## CsZr28Se30 [No. 25]
r2SCAN results
mass per unit volume: 6.68 g/cm3
E_hull (compound itself excluded from the hull): 26 meV/atom
E_coh per atom: 5.54 eV/atom
electronic DOS g(E_F): 0.18 per eV per atom

## GeSiB5 [No. 14]
r2SCAN results
mass per unit volume: 3.41 g/cm3
E_hull (compound itself excluded from the hull): 42 meV/atom
E_coh per atom: 5.61 eV/atom

## NiHfF7 [No. 4]
r²SCAN+rVV10 results
mass per unit volume: 5.83 g/cm3
E_coh per atom: 5.09 eV/atom

## ThCo2 [No. 166]
r2SCAN results
mass per unit volume: 11.93 g/cm3
E_coh per atom: 5.16 eV/atom

## MoReSi3 [No. 107]
r2SCAN results
mass per unit volume: 9.19 g/cm3
E_hull (compound itself excluded from the hull): 149 meV/atom
E_coh per atom: 5.72 eV/atom
electronic DOS g(E_F): 0.40 per eV per atom

## Ti3VReNiO [I41md]
r2SCAN results
mass per unit volume: 8.23 g/cm3
E_hull (compound itself excluded from the hull): 70 meV/atom
E_coh per atom: 5.88 eV/atom
electronic DOS g(E_F): 0.59 per eV per atom

## ScTi5N4 [P-1]
r2SCAN results
mass per unit volume: 4.78 g/cm3
E_hull (compound itself excluded from the hull): 29 meV/atom
E_coh per atom: 6.34 eV/atom
electronic DOS g(E_F): 0.39 per eV per atom

## rocksalt thorium mononitride [No. 225], without spin polarization
r2SCAN results
mass per unit volume: 11.83 g/cm3
E_coh per atom: 7.09 eV/atom
electronic DOS g(E_F): 0.51 per eV per atom
experimental value: ThN (Fm-3m): density 11.9 g/cm³, cohesive energy 1426 kJ/mol (heats of formation)

## YRhO3 [No. 148]
r2SCAN results
mass per unit volume: 6.38 g/cm3
E_coh per atom: 5.89 eV/atom

## Be2SeS [I-42d]
r2SCAN results
mass per unit volume: 3.39 g/cm3
E_hull (compound itself excluded from the hull): 10 meV/atom
E_coh per atom: 4.34 eV/atom

## Y3Si2As [No. 59]
r2SCAN results
mass per unit volume: 4.82 g/cm3
E_hull (compound itself excluded from the hull): 26 meV/atom
E_coh per atom: 5.27 eV/atom
electronic DOS g(E_F): 0.34 per eV per atom

## Ba2Ag6As5 [No. 139]
r2SCAN results
mass per unit volume: 7.28 g/cm3
E_hull (compound itself excluded from the hull): 36 meV/atom
E_coh per atom: 3.18 eV/atom
electronic DOS g(E_F): 0.21 per eV per atom

## BaYHO2 [No. 74]
r2SCAN results
mass per unit volume: 5.21 g/cm3
E_hull (compound itself excluded from the hull): 71 meV/atom
E_coh per atom: 5.46 eV/atom

## ZrTi2N3 [Immm]
r2SCAN results
mass per unit volume: 6.08 g/cm3
E_hull (compound itself excluded from the hull): 62 meV/atom
E_coh per atom: 6.78 eV/atom
electronic DOS g(E_F): 0.40 per eV per atom

## mercury titanate [No. 14]
r2SCAN results
mass per unit volume: 7.08 g/cm3
E_coh per atom: 4.83 eV/atom

## sodium [No. 225]
r²SCAN+rVV10 results
mass per unit volume: 1.02 g/cm3
E_coh per atom: 1.13 eV/atom
electronic DOS g(E_F): 0.446 per eV per atom
experimental value: Na (Im-3m): density 970 kg/m³ (at STP), cohesive energy 1.12 eV per atom (sublimation energy)